monoclinic intermetallic Pt4Au8GaSn11 [C2, No. 5] by r²SCAN => DOS near EF (about ±0.4 eV) 0.362 states/eV per atom
monoclinic intermetallic MoAl4 [Cm, No. 8], Mg_Mo (10-fold site), on 1 of 6 sublattice sites by r²SCAN => DOS near EF (about ±0.4 eV) 0.282 states/eV per atom
tetragonal barium copper nitride (Ba2CuN2) [I4/mmm, No. 139], K_Ba, on 1 of 10 sublattice sites by PBEsol => DOS near EF (about ±0.4 eV) 0.578 states/eV per atom
monoclinic S7 Se1 V1 W3 [Pm, No. 6] by GFN1-xTB (tight binding) (remark: doubtful: it relaxed to a cell whose proportions differ from the given one's by over 8%) => DOS near EF (about ±0.4 eV) 0.445 states/eV per atom
La2Lu2Te2SeS [P2/m] by HSE06 => DOS near EF (about ±0.4 eV) 0.342 states/eV per atom, shear modulus (VRH average) 31.90 GPa, Hill Young's modulus EH 83.08 GPa, ΔE_mix vs. P2/m La4Te2SeS and P2/m Lu4Te2SeS 60.01 meV/atom, ν_VRH 0.302, longitudinal wave velocity of the polycrystalline aggregate 3.861 km s⁻¹
orthorhombic As1 Pt1 Sb1 Sr1 [Amm2, No. 38] by r²SCAN => DOS near EF (about ±0.4 eV) 0.346 states/eV per atom
tetragonal intermetallic MgScIr4Ga2 [P4/mmm, No. 123], neutral Ir_Ga (site 1 of 2), periodic cell with 32 atoms by r²SCAN => DOS near EF (about ±0.4 eV) 0.345 states/eV per atom
trigonal tin silicide (SnSi5) [P3m1, No. 156], neutral V_Sn (site 1 of 2), periodic cell with 36 atoms by LDA => DOS near EF (about ±0.4 eV) 0.174 states/eV per atom